Relaxed structures from a DFT study of the reaction Ni(dmap)2* → Ni(CH3N(CH3)CH2C(CH3)O)(dmap)* + H* on Ni/Si-terminated NiSi(111) precovered with 2.6 N(CH3)2 per nm²

They can include metastable forms and reference structures, such as a clean host or a free molecule. Learned potentials proposed many of the starting structures, and made any amorphous part.

A slab (C8H24N4Ni56Si64), relaxed in rev-vdW-DF2 with the first 68 atoms held:
156
Lattice="12.7812 0 0 -2.3901 12.0786 0 0 0 27.5" pbc="T T F"
Si 12.391 1.375 6
Si 5.402 4.395 6
Si 11.195 7.415 6
Si 4.207 10.434 6
Ni 7.761 0.351 6.214
Ni 0.773 3.371 6.214
Ni 6.566 6.391 6.214
Ni -0.422 9.41 6.214
Si 2.795 2.331 6.349
Si 8.588 5.351 6.349
Si 1.6 8.37 6.349
Si 7.393 11.39 6.349
Si 8.068 2.721 6.425
Si 1.08 5.741 6.425
Si 6.873 8.76 6.425
Si -0.115 11.78 6.425
Ni 10.09 1.681 6.56
Ni 3.102 4.701 6.56
Ni 8.895 7.721 6.56
Ni 1.907 10.74 6.56
Si 5.46 0.657 6.774
Si 11.253 3.677 6.774
Si 4.265 6.697 6.774
Si 10.058 9.716 6.774
Ni 4.741 2.824 7.511
Ni 10.534 5.844 7.511
Ni 3.546 8.863 7.511
Ni 9.339 11.883 7.511
Ni 1.213 1.257 7.78
Ni 7.007 4.277 7.78
Ni 0.018 7.296 7.78
Ni 5.811 10.316 7.78
Si 7.483 0.404 8.517
Si 0.494 3.424 8.517
Si 6.288 6.443 8.517
Si -0.701 9.463 8.517
Ni 8.646 2.4 8.731
Ni 1.658 5.42 8.731
Ni 7.451 8.439 8.731
Ni 0.463 11.459 8.731
Si 10.668 1.36 8.866
Si 3.16 1.75 8.942
Si 3.68 4.379 8.866
Si 8.953 4.77 8.942
Si 9.473 7.399 8.866
Si 1.965 7.789 8.942
Si 2.485 10.419 8.866
Si 7.758 10.809 8.942
Ni 5.182 0.71 9.077
Ni 10.975 3.73 9.077
Ni 3.987 6.749 9.077
Ni 9.78 9.769 9.077
Si 6.345 2.706 9.291
Si -0.643 5.725 9.291
Si 5.15 8.745 9.291
Si -1.838 11.765 9.291
Ni -0.167 1.853 10.028
Ni 5.627 4.873 10.028
Ni -1.362 7.892 10.028
Ni 4.432 10.912 10.028
Ni 9.087 0.286 10.296
Ni 2.099 3.305 10.296
Ni 7.892 6.325 10.296
Ni 0.903 9.345 10.296
Si 8.368 2.453 11.033
Si 1.38 5.472 11.033
Si 7.173 8.492 11.033
Si 0.185 11.512 11.033
Ni 3.736 1.414 11.204
Ni 9.516 4.456 11.242
Ni 8.361 10.48 11.226
Ni 2.538 7.484 11.27
Si 5.734 0.355 11.408
Si 11.519 3.366 11.42
Si 4.578 6.423 11.449
Si 9.843 6.818 11.427
Si 10.386 9.446 11.431
Si 11.037 0.752 11.469
Si 4.031 3.79 11.484
Si 2.857 9.826 11.466
Ni 6.051 2.734 11.572
Ni -0.925 5.743 11.554
Ni 4.887 8.77 11.568
Ni -2.093 11.797 11.584
Si 1.456 1.722 11.753
Si 7.211 4.751 11.754
Si 0.227 7.774 11.762
Si 6.061 10.761 11.76
Ni 7.681 0.864 12.519
Ni 0.68 3.905 12.516
Ni 6.491 6.934 12.667
Ni 9.922 2.286 12.841
Ni 2.924 5.334 12.837
Ni 8.704 8.299 12.816
Ni -0.544 10.028 12.791
Ni 1.755 11.371 12.865
Si 3.403 1.361 13.599
Si 9.152 4.335 13.607
Ni 10.32 6.415 13.608
Si 2.199 7.404 13.641
Si 8.073 10.384 13.605
Ni 11.505 0.424 13.691
Ni 4.492 3.471 13.728
Ni 3.323 9.49 13.687
Ni 1.025 1.618 13.893
Si 6.417 2.305 13.931
Ni 6.813 4.58 13.912
Si -0.537 5.32 13.925
Ni -0.162 7.605 13.924
Si 10.628 8.767 13.89
Ni 5.656 10.568 13.919
Si 11.864 2.804 14.012
Si 4.879 5.859 13.958
Si 3.737 11.84 13.959
Si 9.271 0.425 14.216
Si 2.264 3.515 14.221
Si 8.126 6.527 14.288
Si -1.783 11.421 14.316
Si 1.136 9.589 14.355
Si 5.007 8.277 14.563
N 8.166 6.691 16.029
H 8.139 8.788 16.061
N 1.021 9.688 16.092
N -1.65 11.42 16.078
H 2.659 0.218 16.195
N 5.247 8.297 16.295
H -0.801 8.631 16.262
H 2.842 10.732 16.335
H 9.18 10.66 16.34
H 8.146 4.611 16.406
H 5.432 10.398 16.403
H 5.066 6.206 16.56
C 8.541 7.948 16.643
H 9.644 8.067 16.712
C 1.742 0.122 16.789
C 8.482 5.546 16.875
C 0.085 8.886 16.861
C 2.138 10.119 16.913
C 9.954 11.197 16.902
H 1.369 1.139 17.025
H 9.571 5.468 17.072
C 5.482 9.514 17.058
H 11.903 0.077 17.246
C 5.131 7.13 17.154
H 0.549 7.938 17.204
H 2.692 9.249 17.315
H 6.476 9.505 17.54
H 8.138 8.008 17.669
H -0.395 11.706 17.745
H 7.965 5.642 17.847
H 6.005 7.042 17.824
H 4.225 7.199 17.788
H -0.252 9.441 17.756
H 10.217 10.603 17.799
H 1.776 10.717 17.771
H 4.728 9.626 17.858
